First-principles data

SnHgAu2Te4 (I-42m); optB88-vdW; enthalpy of formation: 0.05 eV atom⁻¹
AlB4N3P2 (R3m), ε_biax = -3% in the (0001) plane, all other strains zero; GGA-PBEsol; strain energy: 28.60 meV/atom; average in-plane stress (tensile positive): -17.78 GPa
Ni2Lu2Te (P-6m2); GGA-PBEsol; elastic stiffness coefficient c33: 129.2 GPa; elastic stiffness coefficient c44: 36.92 GPa; ν_H: 0.343; speed of sound (longitudinal, polycrystalline): 3.665 km/s; transverse wave speed c_T in a polycrystalline solid: 1.793 km/s; Debye temperature from elastic constants: 219.2 K
HfY2MgO6 (R3); r2SCAN+rVV10; effective mass of electrons: 0.62 m_e
InGaAsP (P-4m2), -0.75% uniaxial strain along [001]; GFN1-xTB (tight binding); volume per atom: 24.5 Å^3/atom
Ti6Zr2HfCN2 (Cm); LDA; volume per atom: 14.5 Å^3/atom
MgSc2Ta (Cmmm); optB88-vdW; calculated energy band gap: 0.00 eV
Ti3Si2 (P4/mbm); r²SCAN; room-temperature resistivity: 31.6 uOhm cm